Calculated properties

Compound & System & Method & Remark & Result \\
\hline
hydrogen-terminated silicon (111) with one Si-H bond per top-layer atom & etch step (*Si)3Si(OH) + HF(g) → (*Si)2SiF(OH) + *SiH (HF breaking the Si-Si back bond), 1.15 nm² surface cell & transition-state theory on HSE06-D3(BJ)//r2SCAN+rVV10 with a CCSD(T) cluster correction & r2SCAN+rVV10 missed its lab check on barriers & log10 of the rate of crossing the barrier in s⁻¹ (from the gas at 1 Torr, per free site, 25 °C) -27.1; log10 of the rate of crossing the barrier in s⁻¹ (from the gas at 1 Torr, per free site, 250 °C) -14.3; log10 of the rate of crossing the barrier in s⁻¹ (from the gas at 1 Torr, per free site, 600 °C) -7.4; log10 of the rate constant of crossing the barrier in s⁻¹ (from the adsorbed state, 25 °C) -23.8; log10 of the rate constant of crossing the barrier in s⁻¹ (from the adsorbed state, 250 °C) -8.6; log10 of the rate constant of crossing the barrier in s⁻¹ (from the adsorbed state, 600 °C) -0.5 \\
α-cristobalite SiO$_{2}$(101) with 4.9 Q3 silanols (single Si-OH) per nm² & reaction Hf-O-H* + GaMe3 → Hf-O-GaMe2* + CH4 (next cycle's ligand exchange; following O-H* + HfCl4 → O-HfCl3* + HCl and then O-HfCl3* + H2O → O-HfCl2(OH)* + HCl and then O-HfCl2(OH)* + H2O → O-HfCl(OH)2* + HCl and then O-HfCl(OH)2* + H2O → O-Hf(OH)3* + HCl; the grafted Hf is bonded to one O and one OH of the surface), 1.63 nm² surface cell & transition-state theory on rev-vdW-DF2//r2SCAN+rVV10 & r2SCAN+rVV10 missed its lab check on barriers & log10 of the rate of crossing the barrier in s⁻¹ (from the gas at 1 Torr, per free site, 100 °C) -0.4; log10 of the rate of crossing the barrier in s⁻¹ (from the gas at 1 Torr, per free site, 200 °C) -0.5; log10 of the rate of crossing the barrier in s⁻¹ (from the gas at 1 Torr, per free site, 300 °C) -0.5; log10 of the rate of crossing the barrier in s⁻¹ (from the gas at 1 Torr, per free site, 400 °C) -0.5; log10 of the rate constant of crossing the barrier in s⁻¹ (from the adsorbed state, 100 °C) 3.9; log10 of the rate constant of crossing the barrier in s⁻¹ (from the adsorbed state, 200 °C) 5.6 \\